## MgZnSe2 (P3m1)
GGA-PBEsol results
hole mass (harmonic mean over directions): 0.334 m_e
shear modulus (Hill average): 19.14 GPa
Young's modulus (Hill average): 51.47 GPa
elastic constant C11: 82.48 GPa
elastic constant C12: 43.41 GPa